{"compound": "IrSe2F", "space_group": "P3m1", "system": "193Ir Mössbauer spectrum", "method": "r2SCAN+rVV10", "Ir quadrupole splitting [mm/s]": 2.80, "Vzz(Ir) [×10²¹ V/m²]": 18.2, "EFG asymmetry (Ir)": 0.00}
{"compound": "Ca4Ag2AuIn", "space_group": "R-3m", "system": "197Au Mössbauer spectrum", "method": "r2SCAN meta-GGA", "Au quadrupole splitting [mm/s]": 0.56, "Vzz(Au) [×10²¹ V/m²]": 5.29, "EFG asymmetry (Au)": 0.00}
{"compound": "BaAu2Al2", "space_group": "I4/mmm", "system": "197Au Mössbauer spectrum", "method": "r2SCAN meta-GGA", "Au quadrupole splitting [mm/s]": 1.21, "Vzz(Au) [×10²¹ V/m²]": 11.4, "EFG asymmetry (Au)": 0.00}
{"compound": "YMgAu2", "space_group": "P4/mmm, tetragonal", "system": "Au-197 Mossbauer data", "method": "r2SCAN meta-GGA", "Au quadrupole splitting [mm/s]": -0.65, "Vzz(Au) [×10²¹ V/m²]": -6.17, "EFG asymmetry (Au)": 0.00}
{"compound": "La3AuN", "space_group": "Cmcm, orthorhombic", "system": "Au-197 Mossbauer data", "method": "r2SCAN+rVV10", "Au quadrupole splitting [mm/s]": 2.38, "Vzz(Au) [×10²¹ V/m²]": 21.9, "EFG asymmetry (Au)": 0.36}
{"compound": "Na6AuF12", "space_group": "P-1, triclinic", "system": "Au-197 Mossbauer data", "method": "r2SCAN meta-GGA", "Au quadrupole splitting [mm/s]": -0.11, "Vzz(Au) [×10²¹ V/m²]": -1.01, "EFG asymmetry (Au)": 0.57}
{"compound": "CuAuZn2", "space_group": "I4/mmm, tetragonal", "system": "Au-197 Mossbauer data", "method": "r2SCAN meta-GGA", "Au quadrupole splitting [mm/s]": 0.24, "Vzz(Au) [×10²¹ V/m²]": 2.28, "EFG asymmetry (Au)": 0.00}
{"compound": "BaLaAuO3", "space_group": "Cmcm, orthorhombic", "system": "Au-197 Mossbauer data", "method": "r2SCAN meta-GGA", "Au quadrupole splitting [mm/s]": -5.89, "Vzz(Au) [×10²¹ V/m²]": -55.3, "EFG asymmetry (Au)": 0.14}
{"compound": "KHg2AuCl8", "space_group": "P-1, triclinic", "system": "Au-197 Mossbauer data", "method": "r2SCAN+rVV10", "Au quadrupole splitting [mm/s]": -0.67, "Vzz(Au) [×10²¹ V/m²]": -5.85, "EFG asymmetry (Au)": 0.72}
{"compound": "Y3IrPdAgIn3", "space_group": "P-6, hexagonal", "system": "Ir-193 Mossbauer data", "method": "r2SCAN meta-GGA", "Ir quadrupole splitting [mm/s]": 6.09, "Vzz(Ir) [×10²¹ V/m²]": 39.5, "EFG asymmetry (Ir)": 0.00}
{"compound": "La2IrAu3Ga4", "space_group": "P-4m2", "system": "193Ir Mössbauer spectrum", "method": "r2SCAN meta-GGA", "Ir quadrupole splitting [mm/s]": -1.35, "Vzz(Ir) [×10²¹ V/m²]": -8.73, "EFG asymmetry (Ir)": 0.00}
{"compound": "Sr2Au6Zn3", "space_group": "R-3c, rhombohedral", "system": "Au-197 Mossbauer data", "method": "r2SCAN meta-GGA", "Au quadrupole splitting [mm/s]": 2.22, "Vzz(Au) [×10²¹ V/m²]": 19.3, "EFG asymmetry (Au)": 0.72}
{"compound": "Ni5IrGa6", "space_group": "C2/m", "system": "193Ir Mössbauer spectrum", "method": "r2SCAN meta-GGA", "Ir quadrupole splitting [mm/s]": 0.17, "Vzz(Ir) [×10²¹ V/m²]": 1.09, "EFG asymmetry (Ir)": 0.34}
{"compound": "Ti2AuAl2", "space_group": "P4/mbm", "system": "197Au Mössbauer spectrum", "method": "r2SCAN meta-GGA", "Au quadrupole splitting [mm/s]": 0.00, "Vzz(Au) [×10²¹ V/m²]": -0.04, "EFG asymmetry (Au)": 0.00}
{"compound": "RuIr", "space_group": "Pmmn, orthorhombic", "system": "Ir-193 Mossbauer data", "method": "r2SCAN meta-GGA", "Ir quadrupole splitting [mm/s]": -0.02}
{"compound": "MgPd14Au", "space_group": "Amm2", "system": "197Au Mössbauer spectrum", "method": "r2SCAN meta-GGA", "Au quadrupole splitting [mm/s]": 1.34, "Vzz(Au) [×10²¹ V/m²]": 12.5, "EFG asymmetry (Au)": 0.24}